{"compound": "Cs5RbAu2Ge8", "space_group": "Pm", "method": "LDA", "average electron effective mass [mₑ]": 1.07}